DFT results

1. hydroxylated α-cristobalite SiO2(101) (single silanols, 4.9 OH/nm²), Si atom (in C6H18N3Si; bonded to 3 N, and to O of the surface) of the adsorbed product of the step O-H* + SiH(NMe2)3 → O-Si(NMe2)3* + H2, areal coverage of 0.61 per square nanometer: HSE06 ΔSCF on r2SCAN+rVV10 geometries (remark: not checked against measurements; the product may have lower forms) core-level Si 2p3/2 binding-energy shift (relative to Si bonded to H and 3 N in gaseous SiH(NMe2)3) 0.88 eV
2. O at an interstitial site in amorphous In-Ga-Zn oxide (In:Ga:Zn = 1:1:4 at. ratio), at a site where it rests at charge 0 as a peroxide ion, with O bonded to Zn at 1.94 Å, Zn at 1.94 Å, In at 2.54 Å, and O bonded to In at 2.12 Å, Zn at 2.21 Å, Fermi level at the conduction band minimum, against ½O2: hybrid DFT (HSE06) (remark: a learned potential made the glass; not checked against measurements, and a related check on crystals missed; a single hole may be bound too weakly; one site in one model; a lower form of another sort isn't counted) charged-state formation energy (q = -1) 0.37 eV
3. bare Pt(111), Ru atom (in C9H9O3Ru; bonded to 7 C, and to Pt of the surface) of the adsorbed product of the step Ru(dmbd)(CO)3 → C9H9O3Ru* + H* (Ru(dmbd)(CO)3 dissociates at a C-H bond of one of the diene's methyls; dmbd = 2,3-dimethylbutadiene), coverage 0.94 per nm²: r2SCAN+rVV10 (remark: the program warned about the relaxation's electronic state; the product may have lower forms) minimum Ru–C bond length 1.87 angstrom, longest Ru–C bond length 2.45 angstrom, Ru(adsorbate)-Pt(surface) bond distance 2.84 angstrom, height along the surface normal, measured from the adsorbate-free slab's topmost heavy atom 2.5 angstrom
4. 4H-silicon carbide, substitutional B impurity at the C site next to a substitutional O impurity at the C site (B_C–O_C), 4H, q = -1, C site (4 × Si at 1.89 Å): DFT (r2SCAN) (remark: such values missed their lab check) initial-state chemical shift of the C 1s binding energy with respect to the defect-free host, averaged over 2 atoms located 2.5 Å from the center of the defect -0.59 eV, initial-state chemical shift of the C 1s binding energy with respect to the defect-free host, averaged over 2 atoms located 3.1 Å from the center of the defect -0.59 eV, initial-state chemical shift of the C 1s binding energy with respect to the defect-free host, averaged over 2 atoms located 3.9 Å from the center of the defect -0.44 eV, initial-state chemical shift of the carbon 1s binding energy for one atom 4.4 Å from the centre of the defect, referenced to the perfect lattice 0.00 eV
5. reaction WO2⁺(g) → WO⁺(g) + O(g): ωB97M-V//ωB97X-D3(BJ) (remark: not checked against measurements) dissociation energy D_0 5.81 eV
6. the gas-phase ligand exchange Al(CH3CH(CH3)O)(CH3)2 + BH3 → AlH(CH3CH(CH3)O)(CH3) + BH2CH3: PW6B95-D3(BJ)//ωB97X-D3(BJ) (remark: not checked against measurements) enthalpy of reaction at 298 K -13.3 kJ mol⁻¹
7. cyclo[CH(SiI3)CHCHCHCH] adsorbed on Si-terminated C49-TiSi2(021) (axes a < c < b): r2SCAN+rVV10//rev-vdW-DF2 (remark: the same calculation in rev-vdW-DF2 missed its lab check) surface binding energy of the adsorbate, Eb (negative if bound) -1.53 eV, ΔEf [HI(g)/SiH4(g)/CH4(g)/H2(g) reference] 2.97 eV
8. self-trapped hole center in the peroxide configuration (q = +2) in a low-density (4.75 g/cm³) a-InGaZnO4 model, residing within a few Å of an O atom with states at the top of the valence band, original first shell: 2 Zn at 1.92 and 1.94 Å, 1 In at 2.12 Å: HSE06 (relaxed in HSE06) (remark: a learned potential made the glass; not checked against measurements, and a related check on crystals missed; one site in one model; includes a lasting rearrangement of the glass) effective correlation energy U_eff -0.44 eV
9. non-crystalline In–Ga–Zn oxide with [In]:[Ga]:[Zn] = 1:1:2, O atom (bonded to 2 In and 2 Zn at 2.06 to 2.17 Å), quenched, defect-free, sample ID 2: LAK on r2SCAN geometries (remark: such values missed their lab check; a learned potential made the glass; the sign means little, as η is near 1) C_Q(¹⁷O) -2.63 MHz
10. gas-phase reaction [ZnCl(OAc)]2 → 2 ZnCl(OAc): a collision-limit estimate on r2SCAN-D4//PBE0-D3(BJ) (remark: not checked against measurements) log10 k∞ (s⁻¹), upper bound, 200 °C 6.1, log10 k∞ (s⁻¹), upper bound, 300 °C 8.4, log10 k∞ (s⁻¹), upper bound, 400 °C 10.0
11. AlH(CH3)Cl(ads) on Al3Ti(110) with Al termination: detailed balance with unit sticking on rev-vdW-DF2 (remark: this method missed its lab check on binding energies; some starts fell apart, so it may be short-lived) log10 of the thermal desorption rate constant k_des in s⁻¹ at 200 °C -0.9, log10 of the thermal desorption rate constant k_des in s⁻¹ at 300 °C 2.3, log10 of the thermal desorption rate constant k_des in s⁻¹ at 400 °C 4.5
12. amorphous In-Ga-Zn oxide (In:Ga:Zn = 3:1:1), O atom (bonded to 1 In, 1 Ga and 2 Zn; 2.54 Å from the defect) at an O vacancy holding one H (charge +1; as H on metal; the missing O was bonded to 1 In and 3 Zn; nearest metals Zn at 2.0 Å, Zn at 2.1 Å, Zn at 2.4 Å, In at 2.5 Å and In at 3.0 Å): HSE06 on r2SCAN geometries (remark: such values missed their lab check; a learned potential made the glass) C_Q(¹⁷O) -3.17 MHz
13. vacuum-separated ZrO2 (010) slab containing 6 cation layers and constructed from the monoclinic structure (space group P21/c), 27 Å² surface cell, 3 H2O added to each of the top and bottom faces: one-shot HSE06 on r2SCAN+rVV10 orbitals and geometries (remark: not checked against measurements; some molecules are loosely bound and turn easily; sensitive to the arrangement of H; the k-mesh can miss a band edge) E_vac − E_VBM averaged over both surfaces 6.59 eV, E_vac − E_CBM averaged over both faces 1.12 eV, calculated band gap (counting any surface states) 5.5 eV
14. gas-phase reaction WI3 → WI2 + I: a collision-limit estimate on ωB97M(2)//PBE0-D3(BJ) with Lindemann falloff (remark: not checked against measurements) common logarithm of an upper bound to k in s⁻¹ at 300 °C, N2 bath gas at 100 Pa -13.8
15. Ruddlesden-Popper phase Ca3Ti2O7, stress-free, space group Cmc21: DFT (PBEsol) (remark: not checked against measurements) softest optical mode frequency at Γ (24 atoms per cell, LO-TO splitting not included) 105 cm-1, Gamma-point frequency of the top optical branch (24-atom cell, nonanalytic term omitted) 787 cm-1
16. wurtzite GaN [P63mc], interstitial Ti, charge +2, spin 1, about C3v symmetry, nucleus: Ti with 6 N at 2.12 to 2.34 Å and 6 Ga at 2.34 to 2.65 Å, part of the defect and with the most spin: DD-PBE0 on HSE06 geometries (remark: transition-metal guests' couplings missed their lab check; the orbital term is left out, and may be large) dipolar hyperfine constant T for ⁴⁷Ti (A∥ = a_iso + 2T) 3.95 MHz
17. the reaction SiHN(CH3)2* → SiN(CH3)2* + H* on Mo(321): RPBE//rev-vdW-DF2 forward barrier Ea,fwd, referenced to the adsorbed reactant 0.05 eV
18. clean TiN(100), MoO2Br2 adsorbed on a full inhibitor layer of butanethiol (bound by BuSH → C4H9S* + ½ H2; 5.6 per nm²), 1.78 nm² periodic slab model: r2SCAN+rVV10 (remark: the reference layer relaxed to a lower form) shortest distance from the molecule's O to an inhibitor's H 2.49 angstrom, precursor Mo height above the top non-hydrogen atom of the undisturbed layer 3.1 angstrom, q_Bader of the adsorbed molecule -0.22 e
19. reaction Si(CH3)2(N(C(CH3)(NCH3))(CH3))* → Si(CH3)(N(C(CH3)(NCH3))(CH3))* + CH3* on Ni(111): rev-vdW-DF2 (remark: this method missed its lab check) forward barrier Ea,fwd, referenced to the adsorbed reactant 0.74 eV
20. gaseous RuCp, name: (cyclopentadienyl)ruthenium: ωB97X-D3(BJ) vibrational zero-point energy 2.238 eV
21. polar orthorhombic (Pca21) ZrO2 with Fe on 6.25% of the cation sites and compensating vacancies on 1.56% of the O sites, stress-free, one quasi-random Zr30Fe2O63 cell, uniform polarization reversal with oxygen crossing the cation planes, through Pbcm: r2SCAN+rVV10 (remark: this method missed its lab check; real films switch at far lower fields) Ec (intrinsic, max. path slope, forward) 13.0 MV/cm, intrinsic coercive field from the maximum slope of the switching path, backward 12.3 MV/cm
22. dissociation of gaseous C2H3F into CHF and CH2, parent molecule: fluoroethylene: PBE0-D3(BJ)//ωB97X-D3(BJ) (remark: not checked against measurements) bond dissociation energy at 0 K 7.04 eV
23. a 5-atom Co cluster on Rh(111), lowest form found, unreacted with the surface: r2SCAN+rVV10 (remark: this method missed its lab check; the slab's magnetism may be an artefact; the reference is hcp Co, though this method puts fcc lower) formation energy per atom relative to the bulk metal 0.61 eV
24. bare anatase TiO2(101), N atom (in C6H18HfN3; bonded to 2 C and Hf) of the adsorbed product of the step Hf(NMe2)4 → Hf(NMe2)3* + NMe2*, coverage 0.86 per nm²: r2SCAN ΔSCF on r2SCAN+rVV10 geometries (remark: not checked against measurements; the product may have lower forms) N 1s XPS peak shift in binding energy, with N bonded to 2 C and one Hf in vapor-phase Hf(NMe2)4 set to zero 0.34 eV, N 1s binding-energy shift excluding final-state relaxation (reference: N bonded to 2 C and Hf in the gas-phase Hf(NMe2)4 precursor) 1.48 eV, screening component of ΔEB(N 1s) vs. N bound to 2 C and Hf in TDMAH vapor -1.14 eV
25. reaction IrH(PF3)4(g) + Al(CH3)3(g) → IrAl(s) + 4 PF3(g) + C2H6(g) + CH4(g): ωB97M(2) with measured sublimation enthalpies and rev-vdW-DF2's formation energy of the solid (remark: the same calculation in ωB97M-V missed its lab check) reaction enthalpy ΔH at T = 298 K 0.19 eV
26. aqueous conversion of [SrCl(OH)(H2O)5] (pentagonal bipyramidal, singlet) to [SrCl(OH)(H2O)4] (octahedral, singlet), H₂O(l) used to balance the equation: ωB97M-V/SMD//B3LYP-D4 with 12 explicit outer waters and a learned potential's vibrations (remark: not checked against measurements; unsure by about 10 kJ/mol) standard Gibbs energy change at 25 °C 7.0 kJ mol⁻¹
27. non-crystalline Si2N2O with functional groups at areal densities of 1.7 nm⁻² (NH2), 3.4 nm⁻² (OH) and 3.4 nm⁻² (NH), etch step (*NH)2(*O)SiF + HF(g) + H2O(g) → (*NH)2SiF2 + *OH + H2O(g) (HF breaking the Si-O back bond, with H2O as the proton's relay), Si center with initial d(Si–F) = 1.59 Å, d(Si–O) = 1.64 Å and d(Si–N) = 1.69, 1.71 Å, breaking the 1.64 Å bond, cell area 1.18 nm²: transition-state theory on rev-vdW-DF2//r2SCAN+rVV10 (remark: r2SCAN+rVV10 missed its lab check on barriers; a lower path may exist; its edge-sharing tetrahedra may be unusually reactive; one patch of a glass that a learned potential made; one site of one small amorphous model; the surface is metastable, as it has a lower form) base-10 logarithm of the first-order rate constant in s⁻¹ for reaction of the adsorbed reactant at 25 °C -19.1, base-10 logarithm of the first-order rate constant in s⁻¹ for reaction of the adsorbed reactant at 250 °C -6.0, base-10 logarithm of the first-order rate constant in s⁻¹ for reaction of the adsorbed reactant at 600 °C 1.0
28. bare Si0.5Ge0.5(100), with buckled dimers (p(2×2)), reaction PH2(tBu) → PH(tBu)* + H* (PH2(tBu) = (tert-butyl)phosphine), 1.22 nm² cell, gas at 10 Pa: transition-state theory on HSE06-D3(BJ)//r2SCAN+rVV10 (remark: r2SCAN+rVV10 missed its lab check on sticking probabilities; a lower path may exist; one random arrangement of the alloy) Ea(from adsorbed state, 250 °C) in the Arrhenius rate law 0.93 eV, log10 of the forward rate constant from the adsorbed state (s⁻¹) at 250 °C 3.8, log10 of the back-reaction rate constant in s⁻¹ at 250 °C 2.2, log₁₀ of the forward reaction rate per surface site (s⁻¹) at 250 °C, back reaction ignored 3.7
29. single O atom adsorbed on the pristine β-Si3N4(0001) surface: transition-state theory on r2SCAN+rVV10 (remark: this method missed its lab check on barriers; the surface is metastable, as it has a lower form) surface-diffusion hop rate per path, lowest-barrier direction, 25 °C 1.8e-11 s⁻¹, surface-diffusion hop rate per path, lowest-barrier direction, 100 °C 1e-06 s⁻¹, surface-diffusion hop rate per path, lowest-barrier direction, 250 °C 0.28 s⁻¹, surface-diffusion hop rate per path, lowest-barrier direction, 400 °C 290 s⁻¹
30. polar orthorhombic (Pca21) HfO2 with Ca on 3.12% of the cation sites and compensating vacancies on 1.56% of the O sites, (111) film at 0% biaxial strain, one quasi-random Hf31CaO63 cell, single domain, axis 1 the long one and 3 along the polarization as counted from fluorite: DFT (r2SCAN) (remark: not checked against measurements) piezoelectric coefficient e33 -1.17 C/m2, piezoelectric coefficient e31 -1.62 C/m2, piezoelectric coefficient e32 -1.43 C/m2, piezoelectric coefficient e15 -0.26 C/m2, piezoelectric coefficient e24 0.57 C/m2
31. alpha-aluminum oxide [R-3c], substitutional C impurity at the Al site (C_Al), charge 0, spin 1/2, about C3 symmetry, nucleus: Al with 6 O at 1.86 to 1.96 Å, 5.72 Å from the atom with the most spin, mean of 3 alike: r2SCAN on HSE06 geometries (remark: the isotropic part lacks core polarization) isotropic hyperfine parameter a for ²⁷Al 2.36 MHz, axial hyperfine coupling constant b of ²⁷Al with A∥ = a + 2b 0.22 MHz
32. a single W adatom on one layer of pseudomorphic Ti on Ta(110): r2SCAN+rVV10 (remark: this method missed its lab check on metal adatoms; the program warned about an electronic state; the added element's arrangement is assumed) energy of adsorption from the free atom (negative for stable adsorption) -5.411 eV